gaseous AlBrCl2, 10 Pa mixed with 100 Pa of N2 by unimolecular rate theory on r2SCAN-D4//PBE0-D3(BJ) (remark: the same calculation in ωB97M-V missed its lab check on main-group rates) → upper-limit log10 k_tot (k_tot in s⁻¹), single-step unimolecular dissociation, all channels, 100 °C -42.4, upper-limit log10 k_tot (k_tot in s⁻¹), single-step unimolecular dissociation, all channels, 200 °C -30.7, upper-limit log10 k_tot (k_tot in s⁻¹), single-step unimolecular dissociation, all channels, 300 °C -23.2, upper-limit log10 k_tot (k_tot in s⁻¹), single-step unimolecular dissociation, all channels, 400 °C -18.0
HfO2 (polar orthorhombic Pca2₁) doped with La on 6.25% of the cation sublattice and charge-balanced by vacancies on 1.56% of O sites, biaxially strained (+1%) (111) film, one Hf30La2O63 special quasi-random supercell, monodomain state, direction 1 the long axis and direction 3 the polar axis, with P measured from fluorite by r2SCAN+rVV10 → frozen-ion piezoelectric stress coefficient e33 0.57 C m⁻², internal-strain contribution to the piezoelectric constant e33 -1.95 C m⁻², elastic stiffness coefficient C33, clamped-ion contribution 425 GPa